With MS0, we obtain for SiGeC₂ (P3m1) (at 4 GPa) a direction-averaged hole mass mh (harmonic mean) of 0.556 mₑ.
With GFN1-xTB (tight binding), we obtain for TaSi₃C₄ (Amm2) (at 12 GPa) an average DOS within approximately ±0.2 eV of the Fermi level of 0.498 states/eV per atom.
Calculations on Zn₃PbHg₂S₆ (P1) (on the lattice of Zn3CdHg2S6) with PBEsol0 yield a theoretical VBM–CBM gap of 2.38 eV.
Calculations on AgFe2SbTe4 (Aem2) with PBEsol yield a lattice parameter a of 8.704 Å, a length of lattice vector b of 8.779 Å, a cell length c of 12.14 Å, a ρ of 6.100 g/cm3, a ⟨dNN⟩ of 2.575 Å and a distance from iron to the closest atom in its first coordination shell of 2.499 Å.